At the PET-MAD-S 1.6 (machine-learned potential) level, In4Ga2P3As3 [No. 8] shows an enthalpy of formation of -0.39 eV atom⁻¹. According to GGA-PBEsol, LiPbN [P42/mmc] has an enthalpy of formation of 0.16 eV atom⁻¹.